DFT results

Au$_2$Cu$_8$Ge (C2/m, No. 12), (100) facet, film thickness 12.6 Å by PBEsol → γ$_{surf}$ 1.32 J m⁻²
AgAlAuY (F$\bar{4}$3m, No. 216), (110) facet, film thickness 4.8 Å by PET-OMAD-S (machine-learned potential) → γ$_{surf}$ 0.97 J m⁻²